compound & space group & functional & shortest bond length from Y to its first coordination sphere [Å] & longest center-to-vertex distance in the Y coordination polyhedron [Å] \\
\hline
Y10PN & P2/m & r2SCAN & 2.468 & 3.915 \\
yttrium pentaphosphide (YP5) & P21/m & HSE06 & 2.933 & 3.032 \\